Simulation summary

Sc2YAl2N5 in R3m
functional: HSE
theoretical band gap Eg: 1.18 eV